Calculations on [NiCl4(H2O)2]- (solvent: water) (octahedral, spin multiplicity 2) with B3LYP-D4/C-PCM with no outer waters yield a smallest bond length between Ni and Cl of 2.275 Å, a longest bonded Ni–Cl distance of 2.287 Å and a Ni–O(water) bond distance of 2.181 Å.